LuPt2In (Fm-3m), (110) surface | DFT-r2SCAN | work function: 3.99 eV
orthorhombic W2NiB2 (Immm), (011) facet, spin polarization neglected | DFT-r2SCAN | work function: 4.70 eV